First-principles data

harmonic transition-state theory on RPBE//rev-vdW-DF2 run on reaction Ru(acac)2(CO)2* → Ru(acac)(CO)2* + acac* on Ru(0001) precovered with 1.3 acac per nm², 1.59 nm² cell, acac: acetylacetonate (remark: the barrier may be too high, as the path starts above the reactants' lowest state; any barrier to entering the layer is left out; the saddle is mainly another motion than the bond's breaking; may be too fast, as any rise to the separated fragments isn't counted) finished: log10 of the probability of reaction per impinging gas molecule at 300 °C, provided the layer does not block it = -22.2